Calculated properties

The initial uptake of tetrakis(ethylmethylamido)hafnium with no inhibitor on clean W(110) vs. a-Si<sub>3</sub>N<sub>4</sub> bearing 4.3 NH<sub>2</sub>/nm² and 4.3 NH/nm² (gas-phase precursor at a pressure of 10 Pa) was studied in transition-state theory on r²SCAN+rVV10 (no better than guessing on published processes) (remark: this method missed its lab check on sticking probabilities; first steps on ideal surfaces, not a film's selectivity; one patch of a glass that a learned potential made; the slab has a lower form; this approach missed its lab check on selectivity; uptake on W(110) may be too high), where its log10 uptake rate on W(110) minus log10 uptake rate on Si<sub>3</sub>N<sub>4</sub> at 150 °C equals 0.3, its log10 uptake rate on W(110) minus log10 uptake rate on Si<sub>3</sub>N<sub>4</sub> at 250 °C equals 1.7 and its log10 uptake rate on W(110) minus log10 uptake rate on Si<sub>3</sub>N<sub>4</sub> at 350 °C equals 2.8.